DFT results

* Hf₂TiC₃ (space group P3̄m1, trigonal), neutral V_Ti, 24-atom cell, from the pure elements: PBEsol formation energy E_f 9.36 eV
* ordered Ta₀.₄Nb₀.₆N (space group P6̄m2, hexagonal), neutral V_N (site 1 of 3), 40-atom cell, from the pure elements: r²SCAN+D3(BJ)-ATM formation energy E_f 5.19 eV
* MgZnGe₂O₆ (space group Pmc2₁, orthorhombic), neutral Mg_Zn, 40-atom cell, from the pure elements: BLYP (remark: doubtful: it includes the strain energy of another functional's geometry) formation energy E_f -3.15 eV
* HfZrTiN₃ (space group P3m1, trigonal), neutral V_Ti, 24-atom cell, from the pure elements: PBEsol formation energy E_f 3.61 eV
* AuInO₂ (space group R3̄m, rhombohedral), neutral Auᵢ, 28-atom cell, from the pure elements: LDA (remark: doubtful: it includes the strain energy of another functional's geometry) formation energy E_f 2.11 eV
* HfTa2Si6 (space group C222), neutral Hf vacancy, 36-atom cell, from the pure elements: PET-MAD-S 1.6 (machine-learned potential) formation energy E_f 3.97 eV
* Pt₁₀GaAlP₂ (space group Pmmm, orthorhombic), neutral Al_Pt (site 4 of 4), 28-atom cell, from the pure elements: PBEsol formation energy E_f 0.07 eV
* anatase-type ZrO2 (space group I41/amd), neutral Zr vacancy, 30-atom cell, O-rich: LAK (remark: doubtful: it includes the strain energy of another functional's geometry) formation energy E_f 7.16 eV
* C15 HfZn2 (space group Fd-3m), neutral B interstitial, 24-atom cell, Hf-rich: PBEsol formation energy E_f 1.36 eV
* Si₄Ge₃C (space group P4̄3m, cubic), neutral Cᵢ, 32-atom cell, from the pure elements: MACE-MPA-0 (machine-learned potential) formation energy E_f 1.33 eV
* Ir₃Te₄Se₄ (space group P1̄, triclinic), neutral Ir_Te (site 2 of 2), 33-atom cell, from the pure elements: rev-vdW-DF2 (remark: doubtful: it includes the strain energy of another functional's geometry) formation energy E_f 2.09 eV
* dinickel boride (space group I4/mcm, tetragonal), neutral V_B, 24-atom cell, B-rich: PET-MAD-S 1.6 (machine-learned potential) formation energy E_f 1.19 eV
* ordered Ga₀.₂₅Al₀.₇₅N (space group P3m1, trigonal), neutral V_Al (site 3 of 3), 32-atom cell, from the pure elements: PBE+D3(BJ) (remark: doubtful: it includes the strain energy of another functional's geometry) formation energy E_f 9.38 eV
* RuNiAl₃ (space group I4mm, tetragonal), neutral V_Ru, 25-atom cell, from the pure elements: PBEsol formation energy E_f 2.10 eV
* BaSr₂Ti₂SnO₉ (space group P3m1, trigonal), neutral V_Ti (site 2 of 2), 30-atom cell, from the pure elements: PET-OMat-S (machine-learned potential) formation energy E_f 14.23 eV
* SrPt2 (space group Fd-3m), neutral H interstitial, 24-atom cell, Pt-rich: PBE formation energy E_f 0.31 eV
* MgZn₂O₃ (space group P6₃mc, hexagonal), neutral V_Mg, 48-atom cell, from the pure elements: r²SCAN formation energy E_f 8.76 eV
* rhodium trifluoride (space group R3̄c, rhombohedral), neutral V_F, 32-atom cell, Rh-rich: PET-OMat-S (machine-learned potential) formation energy E_f 1.67 eV
* Zr₂Al (space group I4/mcm, tetragonal), neutral V_Al, 24-atom cell, Al-rich: PBEsol (remark: doubtful: it includes the strain energy of another functional's geometry) formation energy E_f 2.39 eV
* alpha-NaAlO2 (space group R-3m), neutral O vacancy, under +1.2% of biaxial strain in the (0001) plane (on the ordered crystal's own axes), 28-atom cell, from the pure elements: PBE formation energy E_f 6.53 eV
* MgInAlO₄ (space group R3m, rhombohedral), neutral V_In, 28-atom cell, from the pure elements: revPBE (remark: doubtful: it includes the strain energy of another functional's geometry) formation energy E_f 8.14 eV
* cubic Laves phase ScAl₂, neutral Al_Sc, 24-atom cell, Sc-rich: PBE formation energy E_f 2.49 eV
* WTiSi₂ (space group Imm2, orthorhombic), neutral V_W, 32-atom cell, from the pure elements: PBEsol (remark: doubtful: it includes the strain energy of another functional's geometry) formation energy E_f 1.99 eV
* ordered Ga₀.₇₅Al₀.₂₅As (space group I222, orthorhombic), neutral V_Al, under +0.5% of biaxial strain in the (100) plane, 32-atom cell, from the pure elements: optB88-vdW (remark: doubtful: it includes the strain energy of another functional's geometry) formation energy E_f 3.25 eV